DFT results

[r2SCAN] orthorhombic Sc2 Si4 Ti3 (space group No. 62), (120) surface: surface energy = 1.88 J m-2
[r2SCAN] α-Ta₂C (space group No. 164), (01-13) surface: surface energy = 3.27 J m-2
[r2SCAN] triclinic Bi8 Nb1 O32 Sb7 (space group No. 2): net magnetization = 0.00 μB/atom
[the study of a defect (r2SCAN, against HSE06's band edges, with one trapped carrier's self-interaction removed)] triclinic Ca1 O5 Si2 (space group No. 2), Na interstitial (Naᵢ): defect formation energy E_f (EF at midgap, most favorable chemical potentials) = 2.64 eV, interstitial formation energy at mid-gap (elemental reference) = 1.69 eV